a C dangling bond (backed by three Si) near the interface of nitrided SiO2 on 4H-SiC(11-20), 0.8 Å into the 4H-SiC from interface 2; HSE06 hybrid DFT (remark: one site in one model; this method failed its lab check); E_opt(0 → -1) above E_V of 4H-SiC: 2.37 eV; energy gained by relaxing the defect in charge state -1 from the geometry of charge state 0: 0.64 eV; E_opt(-1 → 0) above E_V of 4H-SiC: 1.08 eV; energy gained by relaxing the defect in charge state 0 from the geometry of charge state -1: 0.65 eV; mass-weighted distortion ΔQ (0/-1): 1.3 amu^½ Å